## reaction AlH3(N(CH3)3)* → AlH2(N(CH3)3)* + H* on Rh(111) precovered with 2.5 Me-amd per nm², 1.57 nm² cell, Me-amd: N,N'-dimethylacetamidinate
harmonic transition-state theory on r2SCAN+rVV10//rev-vdW-DF2 results
remark: the same calculation in rev-vdW-DF2 missed its lab check on clean surfaces' barriers; the slab's lower magnetic state isn't used; may be too fast, as any rise to the separated fragments isn't counted
base-10 logarithm of the reaction probability per incident gas molecule at 300 °C, if not blocked by the layer: 0.0

## reaction MoH2Cp2* → MoHCp2* + H* on Mo(110) precovered with 6.8 O per nm², 1.75 nm² cell
harmonic transition-state theory on RPBE//rev-vdW-DF2 results
remark: may be too fast, as any rise to the separated fragments isn't counted
base-10 logarithm of the reaction probability per incident gas molecule at 300 °C, if not blocked by the layer: 0.0

## the reaction Ru(cymene)(chd)* → Ru(cyclo[CH2CHCHCHCHCH])(cymene)* + H* on Ru(10-15) precovered with 11.8 H per nm², 1.69 nm² cell, chd: 1,3-cyclohexadiene, cymene: p-cymene
harmonic transition-state theory on optB88-vdW//rev-vdW-DF2 results
remark: the same calculation in rev-vdW-DF2 missed its lab check on clean surfaces' barriers; no saddle, as the path falls straight to the products; may be too fast, as any rise to the separated fragments isn't counted
base-10 logarithm of the reaction probability per incident gas molecule at 300 °C, if not blocked by the layer: 0.0

## the reaction (CH3)3CNH2* → CH3C(CH2)(CH3)NH2* + H* on Ir(111) precovered with 2.5 Me-amd per nm², 1.61 nm² cell, Me-amd: N,N'-dimethylacetamidinate
harmonic transition-state theory on optB88-vdW//rev-vdW-DF2 results
remark: the same calculation in rev-vdW-DF2 missed its lab check on clean surfaces' barriers; any barrier to entering the layer is left out; may be too fast, as any rise to the separated fragments isn't counted
base-10 logarithm of the reaction probability per incident gas molecule at 300 °C, if not blocked by the layer: -3.3